DFT results

bond scission NH3(a) → NH2(a) + H(a) on Mo(110) with an ethylbenzene adlayer of 1.7 molecules/nm², 1.75 nm² cell, PhEt: ethylbenzene
functional: RPBE//rev-vdW-DF2
remark: the search may have missed a lower arrangement of the layer; the clean surface's cell may differ in width
transition-state destabilisation relative to the clean surface, both energies referenced to the gas (positive = less stable): 0.24 eV

the reaction NH3* → NH2* + H* on Ru(0001) precovered with 1.3 chd per nm², 1.59 nm² cell, chd: 1,3-cyclohexadiene
functional: rev-vdW-DF2
remark: this method missed its lab check on clean surfaces' barriers; the search may have missed a lower arrangement of the layer; the clean surface's cell may differ in width
transition-state destabilisation relative to the clean surface, both energies referenced to the gas (positive = less stable): 0.15 eV